Calculated properties

Within PBE, Ga3AlP4 (#8) (under biaxial strain of +3% in the (001) plane) is found to have a longest distance from P to its first shell of neighbours of 2.434 Å and a strain normal to the (001) plane of -2.033 %. A 2D sheet of WMoO6 was studied in PBEsol (remark: doubtful), where its work function equals 8.72 eV. Within r2SCAN, lithium metatantalate (#63) is found to have an energy relative to the R3c structure of 204.3 meV/atom. Within PBE, BeY3PS4 (#215) (under biaxial strain of -4.5% in the (001) plane) is found to have an energy relative to the unstrained cell of 31.02 meV/atom and a mean in-plane stress, positive in tension of -4.996 GPa. SnZnS2 (#8) was studied in LDA, where its hole mass (harmonic mean over directions) equals 0.321 m_e. Within MS2, TiTaNb2N4 (#10) (at a pressure of 2.5 GPa) is found to have a density of states within about 0.2 eV of the Fermi level of 0.445 states/eV per atom. Within HSE06, copper(I) tetrathiophosphate (#7) is found to have a calculated band gap of 0.00 eV. GeBi4Te7 (P-3m1) (at 6 GPa) was studied in rVV10, where its lowest optical phonon at the zone centre (negative if imaginary) equals 26.35 cm⁻¹. Within PBE, TaMo3As4 (#187) (uniaxial ε_[0001] = +2%, ε⊥ = 0) is found to have a mean distance to the nearest neighbour of 2.597 Å, a shortest distance from Ta to its first shell of neighbours of 2.625 Å and a longest distance from Ta to its first shell of neighbours of 2.625 Å. Within PBEsol, InGaN2 (Cm) (+3.6% shear strain between [100] and [010]) is found to have a mean electron mass of 0.06 electron masses. Within r2SCAN, Sc3InGa2N6 (P3m1) is found to have a volume of 10.9 Å³ per atom. Within MACE-MPA-0 (machine-learned potential), aluminum orthoniobate (#65) (under biaxial strain of +1.6% in the (010) plane) is found to have an energy relative to the unstrained cell of 7.895 meV/atom and a mean in-plane stress, positive in tension of 7.222 GPa.